Calculated properties

VCoSb (F-43m) / r2SCAN meta-GGA / structural energy difference, ZrBeSi prototype minus this structure 143 meV per atom
half-Heusler ThRhSb / r2SCAN meta-GGA / structural energy difference, ZrBeSi prototype minus this structure 133 meV per atom